DFT results

Formula, Symmetry, Functional, Result
Ca2HfSnO6, P21/c, r2SCAN shifted to the HSE06 gap, "optical absorption edge at 1 μm⁻¹ (direct transitions only) 6.28 eV; theoretical absorption threshold measured from the band-gap energy 0.15 eV; optical absorption edge at 10 μm⁻¹ (direct transitions only) 6.56 eV; coefficient of direct absorption for 589 nm light 0.00 per μm; ideal solar cell efficiency η (thickness L = 0.5 μm, direct absorption) 0.0 %"
YFe5P3, No. 62, r2SCAN, average Bader charge of Y 1.68 e; average Bader charge of Fe 0.41 e; average Bader charge of P -1.25 e